Formula  Case  Functional  Remark  Result
vacuum-separated ZrO$_2$ (011) slab containing 8 cation planes and constructed from the non-centrosymmetric orthorhombic structure (space group Pca2_1)  polar axis ∥ c, 1 (3 O → 2 N)/38 Å² per face  r2SCAN on r2SCAN+rVV10 geometries  not checked against measurements; includes the effect of the field from its faces' net charge; the bare film is only metastable  energy of the substituted film plus released H$_2$O minus that of the bare film plus consumed NH$_3$, per 3 O replaced by 2 N 4.109 eV
vacuum-separated Hf$_{0.5}$Zr$_{0.5}$O$_2$ (001) slab containing 6 cation planes and constructed from the non-centrosymmetric orthorhombic structure (space group Pca2_1)  polar c axis, alternating Hf and Zr planes, 2 H$_2$O adsorbed on each surface per 26 Å² cell, surfaces labeled by the as-cut polarization  r2SCAN+rVV10  this method missed its lab check; the film left that phase as it relaxed, and what it became depends on the search; rough, as the bare film leaves this phase  mean H$_2$O uptake energy per molecule, relative to the adsorbate-free film (negative if downhill) -1.571 eV